## TaTiZnGa intermetallic (I$\bar{4}$m2, No. 119)
LDA (VWN) results
computed band gap: 0.00 eV